Computed values

We ran rVV10 on ZrW2S5Se (space group Cm) and found that its frequency of the lowest Γ-point optical mode (negative values denote imaginary frequencies) is 49.68 cm-1. When orthorhombic Zr2AuGa (space group Cmmm, #65) is calculated with DFT-r2SCAN, the E_f is -0.57 eV per atom. We ran DFT-PBEsol on hexagonal Zr4CuGaC2 (space group P-6m2, #187) (remark: without LO-TO splitting) and found that its top zone-centre optical mode is 554 cm-1. We ran HSEsol on orthorhombic YNiB2 (space group Amm2, #38) (+0.75% uniaxial strain along [100]) and found that its volume is 13.3 A^3/atom.